dried amorphous SiO2 surface with strained, exposed Si and a free OH density of 1.4 nm⁻², surface O atom (bonded to 2 Si, and to Hf of the adsorbate; 2.4 Å below the adsorbate-free surface's top heavy atom) beside reacted Hf(OMe)4 (split into C3H9HfO3 (on O and Si) and CH3O (on Si)), surface coverage 0.69 nm⁻² | r2SCAN ΔSCF on r2SCAN+rVV10 geometries (remark: its lab check passed, but had no case like this; one small patch, and a learned potential made the glass; the surface is metastable, as it has a lower form; other products may be lower) | E_B(O 1s) (adsorbate-free surface E_vac = 0, calibrated to one experimental line): 538.48 eV | ΔE_B(O 1s) relative to the substrate line: 0.31 eV | initial-state part of BE(O 1s) − BE(substrate O 1s): 0.73 eV | O 1s XPS shift due to final-state effects, measured from the substrate's own peak: -0.42 eV
bare Cu(100), O atom (bonded to 4 Cu of the surface) of reacted O3 (split into O (on Cu) and O2 (on Cu)), coverage 0.99 per nm² | RPBE ΔSCF on r2SCAN+rVV10 geometries (remark: other products may be lower) | E_B(O 1s) (E_F = 0, calibrated to one experimental line): 529.12 eV
bare a-Al2O3, surface O atom (bonded to 2 Al, and to Al of the adsorbate; 0.1 Å above the adsorbate-free surface's top heavy atom; one of 2 alike) beside reacted AlMe3 (split into C2H6Al (on Al and O) and CH3 (on Al)), surface coverage 0.90 nm⁻² | PBEsol ΔSCF on r2SCAN+rVV10 geometries (remark: its lab check passed, but had no case like this; one small patch, and a learned potential made the glass; other products may be lower) | E_B(O 1s) (adsorbate-free surface E_vac = 0, calibrated to one experimental line): 537.32 eV | ΔE_B(O 1s) relative to the substrate line: 0.43 eV
bare W(110), O atom (bonded to C and Hf, and to W of the surface; one of 3 alike) of intact adsorbed Hf(OMe)4, coverage 0.88 per nm² | r2SCAN ΔSCF on r2SCAN+rVV10 geometries (remark: its lab check passed, but had no case like this) | E_B(O 1s) (E_F = 0, calibrated to one experimental line): 531.67 eV
gaseous pentacarbonyliron (Fe(CO)5), O atom (bonded to C; the lower in binding energy of 2 such; one of 3 alike), one molecule in free space | RPBE ΔSCF on r2SCAN+rVV10 geometries | O 1s binding energy (referenced to the vacuum level, calibrated to one measured line): 539.69 eV | E_B(O 1s) − E_B(O 1s of O bonded to 2 H in gas-phase H2O): -0.21 eV
bare Si(100), with buckled dimers (p(2×2)), O atom (bonded to C, and to Si of the surface) of intact adsorbed acetylacetone (enol), coverage 0.85 per nm² | r2SCAN ΔSCF on r2SCAN+rVV10 geometries (remark: at best metastable, as a reacted form is lower) | E_B(O 1s) (adsorbate-free surface E_vac = 0, calibrated to one experimental line): 536.96 eV
clean Ru(0001), O atom (bonded to H and C, and to Ru of the surface) of intact adsorbed iPrOH, surface coverage 0.99 nm⁻² | RPBE ΔSCF on r2SCAN+rVV10 geometries | E_B(O 1s) (E_F = 0, calibrated to one experimental line): 532.77 eV
hydroxylated (-111) surface of monoclinic HfO2 with 2.3 terminal and 2.3 bridging OH groups per nm², surface O atom (bonded to Hf, and to Hf of the adsorbate; accepting an H bond from O; 0.1 Å above the adsorbate-free surface's top heavy atom) beside the adsorbed product of the step O-H* + Hf(MeCp)2Me(OMe) → O-Hf(MeCp)2(OMe)* + CH4, surface coverage 0.76 nm⁻² | HSE06 ΔSCF on r2SCAN+rVV10 geometries (remark: its lab check passed, but had no case like this; the product may have lower forms) | E_B(O 1s) (adsorbate-free surface E_vac = 0, calibrated to one experimental line): 534.70 eV | ΔE_B(O 1s) relative to the substrate line: -0.50 eV
(100)-oriented Si0.5Ge0.5 in the 2×1 dimer reconstruction with one chemisorbed H at every dimer atom, O atom (in ClOS; bonded to S, and to Si of the surface) of reacted SOCl2 (split into ClOS (on Si) and Cl (on Ge)), surface coverage 0.82 nm⁻² | HSE06 ΔSCF on r2SCAN+rVV10 geometries (remark: its lab check passed, but had no case like this; one random arrangement of the alloy; other products may be lower) | E_B(O 1s) (adsorbate-free surface E_vac = 0, calibrated to one experimental line): 536.83 eV
bare a-InGaZnO4, surface O atom (bonded to Ga, and to Ti of the adsorbate; 0.3 Å above the adsorbate-free surface's top heavy atom) beside reacted Ti(NMe2)4 (split into C6H18N3Ti (on O and Zn) and C2H6N (on Ga)), surface coverage 0.86 nm⁻² | HSE06 ΔSCF on r2SCAN+rVV10 geometries (remark: its lab check passed, but had no case like this; one small patch, and a learned potential made the glass; other products may be lower) | E_B(O 1s) (adsorbate-free surface E_vac = 0, calibrated to one experimental line): 536.81 eV | ΔE_B(O 1s) relative to the substrate line: 0.76 eV
clean RuAl(110) surface, O atom (bonded to N, and to Ru of the surface) of intact adsorbed Co(CO)3(NO), surface coverage 1.00 nm⁻² | PBEsol ΔSCF on r2SCAN+rVV10 geometries (remark: its lab check passed, but had no case like this; at best metastable, as a reacted form is lower) | E_B(O 1s) (E_F = 0, calibrated to one experimental line): 531.08 eV
hydroxylated MgO(111) surface with 13.1 bridging OH groups per nm², surface O atom (bonded to H and 3 Mg, and to Al of the adsorbate; donating an H bond to O; 0.3 Å above the adsorbate-free surface's top heavy atom) beside intact adsorbed AlMe3, surface coverage 1.09 nm⁻² | PBEsol ΔSCF on r2SCAN+rVV10 geometries (remark: its lab check passed, but had no case like this) | E_B(O 1s) (adsorbate-free surface E_vac = 0, calibrated to one experimental line): 534.73 eV | ΔE_B(O 1s) relative to the substrate line: 2.37 eV
amorphous Al2O3 between W(110) electrodes with 6.2 more O per nm², O atom (bonded to 3 W at 2.04 to 2.20 Å; 1.3 Å outside the electrode's outer plane) in a stack | PBEsol ΔSCF on r2SCAN geometries (remark: atoms' shifts narrowly missed their lab check; one small model of the interface; the stack has a lower, rebuilt form; the oxide's binding energies are probably too high) | E_B(O 1s) relative to E_F, calibrated to one measured peak: 531.02 eV
clean TiN(100) surface, O atom (bonded to C, and to Ti of the surface; O-C 1.17 Å, O-surface Ti 2.50 Å) of intact adsorbed tricarbonyl(2,3-dimethylbutadiene)ruthenium, surface coverage 0.86 nm⁻² | r2SCAN ΔSCF on r2SCAN+rVV10 geometries (remark: its lab check passed, but had no case like this) | E_B(O 1s) (E_F = 0, calibrated to one experimental line): 533.43 eV
amorphous HfO2 capacitor with TiN(001) electrodes and 5.2 excess O atoms per nm², O atom (bonded to 1 Ti at 1.90 Å and 2 Hf at 1.98 to 2.38 Å; 3.0 Å from the defect's centre; 2.3 Å into the amorphous HfO2 from the electrode's outer plane) at interstitial Cl (2.3 Å into the amorphous HfO2 from the electrode's outer plane) in a stack | r2SCAN ΔSCF (remark: atoms' shifts narrowly missed their lab check; one small model of the interface; the stack has a lower, rebuilt form; includes a wider rearrangement of the stack; the oxide's binding energies are probably too high) | E_B(O 1s) relative to E_F, calibrated to one measured peak: 529.68 eV
amorphous Al2O3 capacitor with TiN(001) electrodes and 5.2 excess O atoms per nm², O atom (bonded to 4 Al at 1.82 to 2.14 Å; 4.6 Å from the defect's centre; 4.0 Å into the amorphous Al2O3 from the electrode's outer plane) at an O vacancy (1.9 Å into the amorphous Al2O3 from the electrode's outer plane) in a stack | LAK ΔSCF on r2SCAN geometries (remark: atoms' shifts narrowly missed their lab check; one small model of the interface; the stack has a lower, rebuilt form; the oxide's binding energies are probably too high) | E_B(O 1s) relative to E_F, calibrated to one measured peak: 531.63 eV
monoclinic ZrO2(010) between TiN(001) electrodes with 5.5 more O per nm², O atom (bonded to 1 Al at 2.00 Å and 5 Ti at 2.23 to 2.38 Å; bonded to the added Al; in the electrode's outer plane) at Al on N's site (2.0 Å into the monoclinic ZrO2(010) from the electrode's outer plane) in a stack | r2SCAN ΔSCF (remark: atoms' shifts narrowly missed their lab check; one small model of the interface; includes a wider rearrangement of the stack; atoms move off their sites; the oxide's binding energies are probably too high) | E_B(O 1s) relative to E_F, calibrated to one measured peak: 530.90 eV
gaseous acetaldehyde (MeCHO), O atom (bonded to C), one molecule in free space | HSE06 ΔSCF on r2SCAN+rVV10 geometries | O 1s binding energy (referenced to the vacuum level, calibrated to one measured line): 538.46 eV | E_B(O 1s) − E_B(O 1s of O bonded to 2 H in gas-phase H2O): -1.44 eV
clean AlN(10-10) surface, O atom (in C5H7O2; bonded to C, and to Al of the surface; O-C 1.41 Å, O-surface Al 1.76 Å) of reacted acetylacetone (enol) (split into C5H7O2 (on Al and N) and H (on N)), surface coverage 1.08 nm⁻² | PBEsol ΔSCF on r2SCAN+rVV10 geometries (remark: its lab check passed, but had no case like this; other products may be lower) | E_B(O 1s) (adsorbate-free surface E_vac = 0, calibrated to one experimental line): 535.52 eV
clean Pt(111), O atom (in MoO2; bonded to Mo; one of 2 alike) of the adsorbed product of the step MoO2Cl* → MoO2* + Cl* (earlier: MoO2Cl2 dissociates at its bond to Cl), surface coverage 0.94 nm⁻² | RPBE ΔSCF on r2SCAN+rVV10 geometries (remark: its lab check passed, but had no case like this; the program warned about the relaxation's electronic state; the product may have lower forms) | E_B(O 1s) (E_F = 0, calibrated to one experimental line): 529.12 eV
Si4O5N2-covered Si(001), mean line of the regular O atoms inside the amorphous Si4O5N2 in a stack | HSE06 ΔSCF (remark: one small model of the interface) | E_B(O 1s) relative to the Si VBM, calibrated with one experimental line: 532.01 eV
Ir(111) with a quarter monolayer of O adsorbed at fcc hollows in a (2×2) pattern, O atom (bonded to O, and to Ir of the surface) of intact adsorbed O2, surface coverage 0.98 nm⁻² | PBEsol ΔSCF on r2SCAN+rVV10 geometries | E_B(O 1s) (E_F = 0, calibrated to one experimental line): 530.90 eV
bare Al(111), O atom (in Cl2MoO; bonded to Mo, and to Al of the surface) of the adsorbed product of the step MoO2Cl2 → MoOCl2* + O*, coverage 0.91 per nm² | r2SCAN ΔSCF on r2SCAN+rVV10 geometries (remark: its lab check passed, but had no case like this; the product may have lower forms) | E_B(O 1s) (E_F = 0, calibrated to one experimental line): 530.23 eV
(-111)-oriented monoclinic ZrO2 after surface hydroxylation (4.5 × 10¹⁴ OH/cm² in bridging sites), surface O atom (bonded to 2 H and Zr; donating an H bond to O; 0.9 Å above the adsorbate-free surface's top heavy atom) beside reacted hexafluoroacetylacetone (enol) (split into C5HF6O2 (on Zr) and H (on O)), surface coverage 0.75 nm⁻² | r2SCAN ΔSCF on r2SCAN+rVV10 geometries (remark: its lab check passed, but had no case like this; other products may be lower) | E_B(O 1s) (adsorbate-free surface E_vac = 0, calibrated to one experimental line): 538.81 eV | ΔE_B(O 1s) relative to the substrate line: 4.15 eV | initial-state part of BE(O 1s) − BE(substrate O 1s): 2.05 eV | O 1s XPS shift due to final-state effects, measured from the substrate's own peak: 2.10 eV